{"formula": "NiSi2 (nickel disilicide)", "case": "{100}-microfaceted close-packed step (A step) on the (111) surface, CaF2 type, unreconstructed, intact Si-Ni-Si terrace layer, step height 1 layer, vicinal plane (113), terrace width 5.5 Å, 3rd lowest-energy edge (PBEsol, midpoint μ), min. CN = 4 at Ni, ΔN_Si = −1 per period vs. bulk + terraces", "xc": "r2SCAN+rVV10 on rescaled PBEsol geometries", "remark": "such dipoles came out smaller than the few measured ones", "step-induced dipole moment μ per edge repeat (μ > 0 lowers the work function) [D]": 0.097}